Computed values

When CrB-type NiB is calculated with DFT (r2SCAN), the RMS Fermi velocity v_F,rms is 5.47 10⁵ m/s and the plasma frequency anisotropy ω_p,mid/ω_p,min is 1.2.
We ran DFT (r2SCAN) on Nb₄NiSi (P4/mcc) and found that its RMS Fermi velocity v_F,rms is 2.20 10⁵ m/s.